| Crystal | Symmetry | Theory | Largest local magnetic moment (spin contribution) [μ_B] |
|---|---|---|---|
| Li3CuV2O6 | C2/m, No. 12 | r2SCAN | 1.180 |